First-principles data

Compound	Symmetry	Case	Method	Remark	Result
corundum (aluminum(III) oxide)	-	fluorine substitutional on oxygen paired with hydrogen in an interstitial position, spin magnetic moments of 1 and 0 μB in charge states -1 and -2, respectively, metastable in charge state -1	r2SCAN	one charge is never the lowest (negative U); it has rearranged away from the named sites; from an extrapolated curve; such values missed their lab check	relaxation energy in charge state -2, from the equilibrium geometry of charge state -1 1.94 eV; Huang–Rhys S of the final charge state -2 after a vertical transition at the geometry of charge state -1 40
beta-trisilicon tetranitride	-	carbon substitutional on silicon paired with a nitrogen-site vacancy, on N bonded to 3 Si at 1.74 Å on average, magnetization 0 μB per cell at charge -1 and 1 μB per cell at charge -2, not the lowest-energy form at charge -1	HISS	such values missed their lab check	relaxation energy in charge state -1, from the equilibrium geometry of charge state -2 0.96 eV; Huang–Rhys S of the final charge state -1 after a vertical transition at the geometry of charge state -2 11; effective phonon frequency ħΩ for charge state -1 in the -1/-2 configuration coordinate diagram 79 meV; relaxation energy in charge state -2, from the equilibrium geometry of charge state -1 0.97 eV; Huang–Rhys S of the final charge state -2 after a vertical transition at the geometry of charge state -1 11; effective phonon frequency ħΩ for charge state -2 in the -1/-2 configuration coordinate diagram 79 meV
wurtzite GaN	P63mc	O on N's site next to a vacancy of Ga, net spin 1 μB at charge -1 and 0 μB at charge -2	DD-r2SCAN	such values missed their lab check	relaxation energy in charge state -1, from the equilibrium geometry of charge state -2 0.61 eV; Huang–Rhys S of the final charge state -1 after a vertical transition at the geometry of charge state -2 14; effective phonon frequency ħΩ for charge state -1 in the -1/-2 configuration coordinate diagram 37 meV; relaxation energy in charge state -2, from the equilibrium geometry of charge state -1 0.69 eV; Huang–Rhys S of the final charge state -2 after a vertical transition at the geometry of charge state -1 15; effective phonon frequency ħΩ for charge state -2 in the -1/-2 configuration coordinate diagram 40 meV
2H-aluminium nitride	-	hafnium substitutional on aluminum paired with a nitrogen-site vacancy, N↑ − N↓ equivalent to 1 μB at q = +1 and 2 μB at q = 0	r2SCAN	such values missed their lab check	relaxation energy in charge state +1, from the equilibrium geometry of charge state 0 0.72 eV; Huang–Rhys S of the final charge state +1 after a vertical transition at the geometry of charge state 0 13; effective phonon frequency ħΩ for charge state +1 in the +1/0 configuration coordinate diagram 44 meV; relaxation energy in charge state 0, from the equilibrium geometry of charge state +1 0.72 eV; Huang–Rhys S of the final charge state 0 after a vertical transition at the geometry of charge state +1 13; effective phonon frequency ħΩ for charge state 0 in the +1/0 configuration coordinate diagram 45 meV
rutile tin(IV) oxide	-	osmium substitutional on tin, spin magnetic moments of 2 and 3 μB in charge states +2 and +1, respectively, metastable in charge state +2	HSE06	such values missed their lab check	relaxation energy in charge state +2, from the equilibrium geometry of charge state +1 0.80 eV; Huang–Rhys S of the final charge state +2 after a vertical transition at the geometry of charge state +1 16; effective phonon frequency ħΩ for charge state +2 in the +2/+1 configuration coordinate diagram 43 meV; relaxation energy in charge state +1, from the equilibrium geometry of charge state +2 0.88 eV; Huang–Rhys S of the final charge state +1 after a vertical transition at the geometry of charge state +2 17; effective phonon frequency ħΩ for charge state +1 in the +2/+1 configuration coordinate diagram 44 meV
diamond cubic Si	Fd-3m	Sn on Si's site next to interstitial N, net spin 1 μB at charge 0 and 0 μB at charge -1, in a metastable form at charge 0	r2SCAN	such values missed their lab check	relaxation energy in charge state 0, from the equilibrium geometry of charge state -1 0.19 eV; Huang–Rhys S of the final charge state 0 after a vertical transition at the geometry of charge state -1 10; effective phonon frequency ħΩ for charge state 0 in the 0/-1 configuration coordinate diagram 18 meV; relaxation energy in charge state -1, from the equilibrium geometry of charge state 0 0.14 eV; Huang–Rhys S of the final charge state -1 after a vertical transition at the geometry of charge state 0 7.8; effective phonon frequency ħΩ for charge state -1 in the 0/-1 configuration coordinate diagram 18 meV
ferroelectric orthorhombic hafnium(IV) oxide	-	carbon substitutional on oxygen, on O bonded to 4 Hf at 2.18 Å on average, magnetization 0 μB per cell at charge +6 and 1 μB per cell at charge +5, not the lowest-energy form at charge +5	r2SCAN	it has rearranged away from the named sites; one charge is never the lowest (negative U); an unsure charge correction; a lower structure may be missing; from an extrapolated curve; such values missed their lab check	relaxation energy in charge state +5, from the equilibrium geometry of charge state +6 0.98 eV; Huang–Rhys S of the final charge state +5 after a vertical transition at the geometry of charge state +6 28
cubic gallium monoarsenide	-	nitrogen substitutional on arsenic paired with hydrogen in an interstitial position, N↑ − N↓ equivalent to 0 μB at q = +1 and 1 μB at q = 0	HSE06	such values missed their lab check	relaxation energy in charge state +1, from the equilibrium geometry of charge state 0 0.45 eV; Huang–Rhys S of the final charge state +1 after a vertical transition at the geometry of charge state 0 30; effective phonon frequency ħΩ for charge state +1 in the +1/0 configuration coordinate diagram 15 meV; relaxation energy in charge state 0, from the equilibrium geometry of charge state +1 0.34 eV; Huang–Rhys S of the final charge state 0 after a vertical transition at the geometry of charge state +1 21; effective phonon frequency ħΩ for charge state 0 in the +1/0 configuration coordinate diagram 16 meV
monoclinic ZrO2	P21/c	As on Zr's site, net spin 1 μB at charge 0 and 0 μB at charge -1	r2SCAN	one charge is never the lowest (negative U); such values missed their lab check	relaxation energy in charge state 0, from the equilibrium geometry of charge state -1 0.84 eV; Huang–Rhys S of the final charge state 0 after a vertical transition at the geometry of charge state -1 19; effective phonon frequency ħΩ for charge state 0 in the 0/-1 configuration coordinate diagram 36 meV; relaxation energy in charge state -1, from the equilibrium geometry of charge state 0 1.06 eV; Huang–Rhys S of the final charge state -1 after a vertical transition at the geometry of charge state 0 24; effective phonon frequency ħΩ for charge state -1 in the 0/-1 configuration coordinate diagram 39 meV
bixbyite yttrium sesquioxide	-	zinc substitutional on yttrium, Y site in a shell of 6 O, mean radius 2.28 Å, charge states +1 and 0 with net moments of 2 μB and 1 μB respectively	r2SCAN	the same atoms are lower as another defect; from an extrapolated curve; such values missed their lab check	relaxation energy in charge state +1, from the equilibrium geometry of charge state 0 0.58 eV; Huang–Rhys S of the final charge state +1 after a vertical transition at the geometry of charge state 0 14
sinoite (disilicon dinitride oxide)	-	chromium substitutional on silicon, N↑ − N↓ equivalent to 1 μB at q = +1 and 2 μB at q = 0	DD-r2SCAN	such values missed their lab check	relaxation energy in charge state +1, from the equilibrium geometry of charge state 0 0.78 eV; Huang–Rhys S of the final charge state +1 after a vertical transition at the geometry of charge state 0 11; effective phonon frequency ħΩ for charge state +1 in the +1/0 configuration coordinate diagram 62 meV; relaxation energy in charge state 0, from the equilibrium geometry of charge state +1 0.89 eV; Huang–Rhys S of the final charge state 0 after a vertical transition at the geometry of charge state +1 12; effective phonon frequency ħΩ for charge state 0 in the +1/0 configuration coordinate diagram 65 meV
rutile titanium(IV) oxide	-	osmium substitutional on titanium, N↑ − N↓ equivalent to 2 μB at q = 0 and 1 μB at q = -1	HISS	depends on the cell's size; such values missed their lab check	relaxation energy in charge state 0, from the equilibrium geometry of charge state -1 0.78 eV; Huang–Rhys S of the final charge state 0 after a vertical transition at the geometry of charge state -1 13; effective phonon frequency ħΩ for charge state 0 in the 0/-1 configuration coordinate diagram 53 meV; relaxation energy in charge state -1, from the equilibrium geometry of charge state 0 0.74 eV; Huang–Rhys S of the final charge state -1 after a vertical transition at the geometry of charge state 0 12; effective phonon frequency ħΩ for charge state -1 in the 0/-1 configuration coordinate diagram 52 meV
zinc-blende ZnTe	-	iron substitutional on zinc, N↑ − N↓ equivalent to 4 μB at q = 0 and 3 μB at q = -1	HSE06	such values missed their lab check	relaxation energy in charge state 0, from the equilibrium geometry of charge state -1 0.14 eV; Huang–Rhys S of the final charge state 0 after a vertical transition at the geometry of charge state -1 8.3; effective phonon frequency ħΩ for charge state 0 in the 0/-1 configuration coordinate diagram 15 meV; relaxation energy in charge state -1, from the equilibrium geometry of charge state 0 0.14 eV; Huang–Rhys S of the final charge state -1 after a vertical transition at the geometry of charge state 0 8.1; effective phonon frequency ħΩ for charge state -1 in the 0/-1 configuration coordinate diagram 16 meV
beta-Ga2O3	C2/m	S on O's site next to a vacancy of Ga, on the Ga site with 4 O neighbours at a mean 1.84 Å and the O site with 3 Ga neighbours at a mean 1.87 Å, net spin 0 μB at charge +1 and 1 μB at charge 0	r2SCAN	one charge is never the lowest (negative U); the same atoms are lower as another defect; it has rearranged away from the named sites; from an extrapolated curve; such values missed their lab check	relaxation energy in charge state 0, from the equilibrium geometry of charge state +1 2.20 eV; Huang–Rhys S of the final charge state 0 after a vertical transition at the geometry of charge state +1 53
HfZrO4 (hafnium zirconate)	Pc	scandium substitutional on hafnium paired with an oxygen-site vacancy, 2Hf+1Zr-coordinated O site (mean 2.11 Å), net spin polarization 0 μB in the +1 charge state and 1 μB in the 0 charge state	HSE06	such values missed their lab check	relaxation energy in charge state +1, from the equilibrium geometry of charge state 0 1.13 eV; Huang–Rhys S of the final charge state +1 after a vertical transition at the geometry of charge state 0 32; effective phonon frequency ħΩ for charge state +1 in the +1/0 configuration coordinate diagram 30 meV; relaxation energy in charge state 0, from the equilibrium geometry of charge state +1 1.07 eV; Huang–Rhys S of the final charge state 0 after a vertical transition at the geometry of charge state +1 30; effective phonon frequency ħΩ for charge state 0 in the +1/0 configuration coordinate diagram 30 meV
c-boron nitride	-	nitrogen-site vacancy, N↑ − N↓ equivalent to 0 μB at q = +1 and 1 μB at q = 0	DD-r2SCAN	such values missed their lab check	relaxation energy in charge state +1, from the equilibrium geometry of charge state 0 1.11 eV; Huang–Rhys S of the final charge state +1 after a vertical transition at the geometry of charge state 0 13; effective phonon frequency ħΩ for charge state +1 in the +1/0 configuration coordinate diagram 81 meV; relaxation energy in charge state 0, from the equilibrium geometry of charge state +1 0.71 eV; Huang–Rhys S of the final charge state 0 after a vertical transition at the geometry of charge state +1 9.0; effective phonon frequency ħΩ for charge state 0 in the +1/0 configuration coordinate diagram 70 meV
C	Fd-3m	Ti on C's site, net spin 1 μB at charge +1 and 0 μB at charge 0	r2SCAN	one charge would lose its carrier to a band; from an extrapolated curve; such values missed their lab check	relaxation energy in charge state +1, from the equilibrium geometry of charge state 0 0.10 eV; Huang–Rhys S of the final charge state +1 after a vertical transition at the geometry of charge state 0 2.1
4H-carborundum	P6_3mc	arsenic substitutional on silicon paired with a phosphorus substitutional on carbon, at the h site of C and the k site of Si, spin moment 1 μB in charge state +1 and 0 μB in charge state 0	r2SCAN	one charge is never the lowest (negative U); the same atoms are lower as another defect; such values missed their lab check	relaxation energy in charge state +1, from the equilibrium geometry of charge state 0 0.64 eV; Huang–Rhys S of the final charge state +1 after a vertical transition at the geometry of charge state 0 19; effective phonon frequency ħΩ for charge state +1 in the +1/0 configuration coordinate diagram 30 meV; relaxation energy in charge state 0, from the equilibrium geometry of charge state +1 0.49 eV; Huang–Rhys S of the final charge state 0 after a vertical transition at the geometry of charge state +1 13; effective phonon frequency ħΩ for charge state 0 in the +1/0 configuration coordinate diagram 32 meV
c-diindium trioxide	-	nitrogen in an interstitial position, N↑ − N↓ equivalent to 2 μB at q = +1 and 1 μB at q = 0	r2SCAN	such values missed their lab check	relaxation energy in charge state +1, from the equilibrium geometry of charge state 0 0.96 eV; Huang–Rhys S of the final charge state +1 after a vertical transition at the geometry of charge state 0 25; effective phonon frequency ħΩ for charge state +1 in the +1/0 configuration coordinate diagram 33 meV; effective phonon frequency ħΩ for charge state 0 in the +1/0 configuration coordinate diagram 37 meV
luzonite Ga3AlAs4	-	rhodium substitutional on aluminum, alloy with an ordered atomic arrangement	DD-RSH-CAM	a lower state may be missing; a charge may not be stable; unreliable, as a larger cell changes the relaxation energy greatly	reorganization energy for electron capture by the q = +1 defect 0.23 eV; avg. phonon energy (e⁻ capture at q = +1) 18 meV
InGaZnO4 (indium gallium zinc oxide)	P2/m	hafnium substitutional on indium paired with fluorine in an interstitial position, ordered-cation cell, In site, coordination number 6 (O), d_avg = 2.19 Å, M = 1 μB (q = +1), M = 0 μB (q = 0), metastable at q = 0	HISS	such values missed their lab check	relaxation energy in charge state +1, from the equilibrium geometry of charge state 0 1.64 eV; Huang–Rhys S of the final charge state +1 after a vertical transition at the geometry of charge state 0 53; effective phonon frequency ħΩ for charge state +1 in the +1/0 configuration coordinate diagram 28 meV; relaxation energy in charge state 0, from the equilibrium geometry of charge state +1 1.81 eV; Huang–Rhys S of the final charge state 0 after a vertical transition at the geometry of charge state +1 55; effective phonon frequency ħΩ for charge state 0 in the +1/0 configuration coordinate diagram 30 meV
alpha-quartz germanium(IV) oxide	P3_121	magnesium substitutional on germanium, spin magnetic moments of 0 and 1 μB in charge states 0 and -1, respectively, metastable in charge state 0	HSE06	it has rearranged away from the named sites; a lower electronic state was found; such values missed their lab check	relaxation energy in charge state 0, from the equilibrium geometry of charge state -1 2.09 eV
quartz (silicon(IV) oxide)	P3_221	aluminum substitutional on silicon paired with a tin substitutional on silicon, N↑ − N↓ equivalent to 1 μB at q = 0 and 0 μB at q = -1	HSE06	the pair isn't bound at some charges; such values missed their lab check	relaxation energy in charge state 0, from the equilibrium geometry of charge state -1 0.94 eV; Huang–Rhys S of the final charge state 0 after a vertical transition at the geometry of charge state -1 23; effective phonon frequency ħΩ for charge state 0 in the 0/-1 configuration coordinate diagram 29 meV; relaxation energy in charge state -1, from the equilibrium geometry of charge state 0 1.28 eV; Huang–Rhys S of the final charge state -1 after a vertical transition at the geometry of charge state 0 30; effective phonon frequency ħΩ for charge state -1 in the 0/-1 configuration coordinate diagram 35 meV
diamond-cubic Ge	Fd-3m	vacancy of Ge next to interstitial F, net spin 2 μB at charge -1 and 1 μB at charge -2	r2SCAN	the spin is unsure; a lower electronic state was found; from an extrapolated curve; such values missed their lab check	relaxation energy in charge state -2, from the equilibrium geometry of charge state -1 0.11 eV; Huang–Rhys S of the final charge state -2 after a vertical transition at the geometry of charge state -1 12